Simulation summary

We ran r²SCAN on SnCoIrV (F-43m, No. 216) and found that its calculated band gap is 0.00 eV. We ran rSCAN on Mg2SeS (Pmc2_1, No. 26) and found that its hole mass (harmonic mean over directions) is 1.021 m_e and its median energy of the optical transitions is 7.196 eV.